{"compound": "Y2Zr2N3", "space_group": "C2/m, no. 12", "system": "(001) facet, 11.1 Å film", "method": "DFT (LDA)", "density of electronic states g(E) within roughly 0.2 eV on either side of the Fermi level [states/eV per atom]": 0.704}
{"compound": "Pt2PdIn4", "system": "film, in (10-11) orientation,, about 7 Å thick (on the ordered crystal's own axes)", "method": "DFT-PBEsol", "remark": "doubtful", "density of electronic states g(E) within roughly 0.2 eV on either side of the Fermi level [states/eV per atom]": 0.439}
{"compound": "AgCu4Zn5", "space_group": "P4/mmm, no. 123", "system": "(110) facet, 8.1 Å film", "method": "hybrid DFT (HSE06)", "remark": "doubtful", "density of electronic states g(E) within roughly 0.2 eV on either side of the Fermi level [states/eV per atom]": 0.226}
{"compound": "Y3GeTe2", "space_group": "P-3m1, no. 164", "system": "(10-10) facet, 11.0 Å film", "method": "DFT (LDA)", "density of electronic states g(E) within roughly 0.2 eV on either side of the Fermi level [states/eV per atom]": 0.421}
{"compound": "SrIn8", "space_group": "I4/mmm, no. 139", "system": "(100) facet, 19.6 Å film", "method": "r2SCAN+D4", "remark": "doubtful: the cells may differ in a second way, such as a distortion that only some of them made, so their differences needn't come from the stated change", "density of electronic states g(E) within roughly 0.2 eV on either side of the Fermi level [states/eV per atom]": 0.475}
{"compound": "CoRhAs2", "space_group": "P21/m, no. 11", "system": "(010) facet, 5.3 Å film", "method": "r2SCAN+rVV10", "remark": "doubtful", "density of electronic states g(E) within roughly 0.2 eV on either side of the Fermi level [states/eV per atom]": 0.638}
{"compound": "YPtAg", "space_group": "Cmcm", "system": "(010) surface, 14.3 Å film", "method": "BEEF-vdW", "density of electronic states g(E) within roughly 0.2 eV on either side of the Fermi level [states/eV per atom]": 0.472}
{"compound": "selenium (Se)", "space_group": "Cmcm, no. 63", "system": "(100) facet, 12.4 Å film", "method": "PBEsol+D3(BJ)", "remark": "doubtful", "density of electronic states g(E) within roughly 0.2 eV on either side of the Fermi level [states/eV per atom]": 0.257}
{"compound": "TaAlSi", "space_group": "P3212, no. 153", "method": "DFT (r2SCAN)", "density of electronic states g(E) within roughly 0.2 eV on either side of the Fermi level [states/eV per atom]": 0.388}
{"compound": "UBC", "space_group": "Cmcm", "system": "(100) surface, 5.4 Å film", "method": "hybrid DFT (HSE06)", "density of electronic states g(E) within roughly 0.2 eV on either side of the Fermi level [states/eV per atom]": 0.590}
{"compound": "Hf6PtP2", "space_group": "P-62m, no. 189", "method": "hybrid DFT (HSE06)", "density of electronic states g(E) within roughly 0.2 eV on either side of the Fermi level [states/eV per atom]": 0.410}
{"compound": "zirconium tritelluride (ZrTe3)", "space_group": "P21/m, no. 11", "system": "free-standing 2D crystal, 3 layers", "method": "SCAN+rVV10", "density of electronic states g(E) within roughly 0.2 eV on either side of the Fermi level [states/eV per atom]": 0.267}
{"compound": "Zr2Co2Al", "space_group": "P4/mbm, no. 127", "system": "(100) facet, 6.9 Å film", "method": "SOGGA", "density of electronic states g(E) within roughly 0.2 eV on either side of the Fermi level [states/eV per atom]": 0.826}
{"compound": "Ta3Mo4", "system": "film, in (001) orientation,, about 11 Å thick ({100} on the underlying cubic axes)", "method": "DFT-PBEsol", "density of electronic states g(E) within roughly 0.2 eV on either side of the Fermi level [states/eV per atom]": 1.561}
{"compound": "Ru2Co3Ni2", "space_group": "Cm, no. 8", "system": "(010) facet, 5.3 Å film", "method": "DFT-PBEsol", "density of electronic states g(E) within roughly 0.2 eV on either side of the Fermi level [states/eV per atom]": 1.821, "spin polarisation near the Fermi level [%]": -21.62, "largest on-site spin moment [μ_B]": 1.641}
{"compound": "CaPtAuAl2", "space_group": "P4/nmm, no. 129", "method": "MVS", "density of electronic states g(E) within roughly 0.2 eV on either side of the Fermi level [states/eV per atom]": 0.485}
{"compound": "NiAu2", "system": "film, in (001) orientation,, about 13 Å thick, with Pd for the outermost Au", "method": "DFT (LDA)", "density of electronic states g(E) within roughly 0.2 eV on either side of the Fermi level [states/eV per atom]": 1.140, "spin polarisation near the Fermi level [%]": -59.75, "largest on-site spin moment [μ_B]": 0.582}
{"compound": "Sc2CoGa", "space_group": "Fm-3m", "method": "hybrid DFT (HSE06)", "remark": "not the ground state", "density of electronic states g(E) within roughly 0.2 eV on either side of the Fermi level [states/eV per atom]": 0.355, "spin polarisation near the Fermi level [%]": 4.45}
{"compound": "BaPtNiAl5", "space_group": "Imm2, no. 44", "system": "(010) facet, 14.4 Å film", "method": "DFT-PBEsol", "density of electronic states g(E) within roughly 0.2 eV on either side of the Fermi level [states/eV per atom]": 0.439}
{"compound": "SrRhZn", "system": "film, in (100) orientation,, about 9 Å thick (on the ordered crystal's own axes), with Co for the outermost Rh", "method": "DFT (r2SCAN)", "remark": "doubtful", "density of electronic states g(E) within roughly 0.2 eV on either side of the Fermi level [states/eV per atom]": 0.442}
{"compound": "NbSn2", "space_group": "I4/mmm", "system": "(001) surface, 4.6 Å film", "method": "DFT-PBEsol", "density of electronic states g(E) within roughly 0.2 eV on either side of the Fermi level [states/eV per atom]": 1.254}
{"compound": "VPd2Ag", "space_group": "P4/mmm, no. 123", "system": "(110) facet, 3.9 Å film", "method": "hybrid DFT (HSE06)", "density of electronic states g(E) within roughly 0.2 eV on either side of the Fermi level [states/eV per atom]": 0.508, "spin polarisation near the Fermi level [%]": 14.99, "largest on-site spin moment [μ_B]": 2.403}
{"compound": "TaRh2Zn", "space_group": "I4/mmm, no. 139", "method": "hybrid DFT (HSE06)", "density of electronic states g(E) within roughly 0.2 eV on either side of the Fermi level [states/eV per atom]": 0.246, "Fermi-surface average of v_F [10⁵ m/s]": 7.959}
{"compound": "Au2In2SnBi", "space_group": "R3m", "system": "(11-20) surface, 4.6 Å film", "method": "DFT (r2SCAN)", "density of electronic states g(E) within roughly 0.2 eV on either side of the Fermi level [states/eV per atom]": 0.391}